DFT results

| crystal | symmetry | theory | remark | conduction-band effective mass [m0] |
|---|---|---|---|---|
| ZnSn₄S₅ | I4/mmm | PBE | doubtful: the gap is so narrow that the bands may be inverted | 0.29 |